We ran r²SCAN+SOC on a (111) slab of Rh₃Ga (Pm-3m) (film thickness 6.6 Å) and found that its D(E) averaged from about 0.2 eV below to about 0.2 eV above EF is 1.108 states/eV per atom.